## orthorhombic CsTaWO6 (Imma, #74)
DD-r2SCANH with spin-orbit coupling results
calculated energy band gap: 4.7 eV
experiment: CsTaWO6 (defect pyrochlore, Fd-3m): optical gap = 3.8 eV (powder, undoped)

## rhombohedral Y6Se3S2 (R-3m, #166)
r2SCAN meta-GGA results
mass per unit volume: 5.22 g/cc
energy relative to competing phases: 13 meV per atom
cohesive energy per atom: 5.39 eV per atom
N(EF): 0.44 per eV per atom

## VO(AsO4) (P21/c), neutral O vacancy
r2SCAN meta-GGA results
total magnetic moment difference (cell with one vacancy minus perfect cell): 0.00 μ_B

## orthorhombic Ba2PtO3 (Imm2, #44), gap: HSE06, wavelength: 589, thickness: 500
r2SCAN with independent particles and HSE06's gap, at long wavelengths results
index of refraction n(λ → ∞) at the independent-particle level: 2.28
long-wavelength birefringence in the independent-particle approximation: 0.190